When the vacancy-H pair (V_O–H_i) in zircon-type hafnium orthosilicate (charge -2, spin 1/2, about C1 symmetry, nucleus: Hf with 1 H at 1.86 Å and 6 O at 2.20 to 2.64 Å, with the most spin) is calculated with HSE06, the spin density integrated over the atom's Voronoi cell is 0.354 electrons, the s-orbital spin population in the atom's PAW sphere is 0.001 electrons, the spin-up minus spin-down p occupation in the atom's PAW sphere is 0.005 electrons and the d-projected spin magnetization within the atom's PAW sphere is 0.305 electrons.

When a Fe-on-Si substitution (Fe_Si) in sinoite (disilicon dinitride oxide) (charge -2, spin 2, about C1 symmetry, nucleus: Si with 1 O at 1.56 Å and 3 N at 1.74 to 1.75 Å, 3.13 Å from the atom with the most spin) is calculated with PBEsol on HSE06 geometries, the spin density integrated over the atom's Voronoi cell is 0.016 electrons.

We ran PBEsol on HSE06 geometries on the vacancy-H pair (V_O–H_i) in m-hafnium dioxide (charge -2, spin 1/2, on the O site with 4 Hf at a mean 2.20 Å, about C1 symmetry, nucleus: Hf with 1 H at 2.05 Å and 6 O at 2.06 to 2.28 Å, 3.22 Å from the atom with the most spin) and found that its spin density integrated over the atom's Voronoi cell is 0.105 electrons.

When the Fe interstitial (Fe_i) in diamond cubic silicon (charge +1, spin 3/2, about C3v symmetry, nucleus: Si with 4 Si at 2.36 to 2.42 Å and 1 Fe at 2.70 Å, 2.7 Å from the atom with the most spin, mean of 3 alike) is calculated with PBEsol on HSE06 geometries, the spin density integrated over the atom's Voronoi cell is 0.011 electrons.

We ran r²SCAN on HSE06 geometries on a Ni-on-Si substitution (Ni_Si) in 4H-silicon carbide (4H polytype, charge 0, spin 1, on the hexagonal site of Si, about Cs symmetry, nucleus: C with 4 Si at 1.88 to 1.89 Å, 4.74 Å from the atom with the most spin, mean of 2 alike) and found that its spin density integrated over the atom's Voronoi cell is 0.021 electrons.

When a Ga-on-Hf substitution (Ga_Hf) in HZO (HfZrO4) [Pc] (polar orthorhombic phase, Hf and Zr in alternate (001) planes, charge -2, spin 1/2, about C1 symmetry, nucleus: Hf with 7 O at 2.01 to 2.28 Å, 3.57 Å from the atom with the most spin) is calculated with DD-PBE0 on HSE06 geometries (remark: this charge is never the stable one), the spin density integrated over the atom's Voronoi cell is 0.011 electrons.

When the Mg-F pair (Mg_Si–F_i) in alpha-quartz silicon dioxide (charge -2, spin 1/2, about C1 symmetry, nucleus: Si with 4 O at 1.59 to 1.62 Å, 3.25 Å from the atom with the most spin) is calculated with HSE06, the spin density integrated over the atom's Voronoi cell is -0.001 electrons.

When the vacancy-F pair (V_Ge–F_i) in zinc-blende SiGe (an ordered alloy, charge -2, spin 1/2, about Cs symmetry, nucleus: Si with 4 Ge at 2.40 to 2.42 Å, 6.27 Å from the atom with the most spin, mean of 2 alike) is calculated with HSE06, the spin density integrated over the atom's Voronoi cell is 0.017 electrons, the s-orbital spin population in the atom's PAW sphere is 0.002 electrons and the spin-up minus spin-down p occupation in the atom's PAW sphere is 0.006 electrons.